Formula; Space group; Functional; Maximum magnitude of the atomic-sphere moment μ(V) [μB]
VF₄; P2₁/c; HSE; 0.75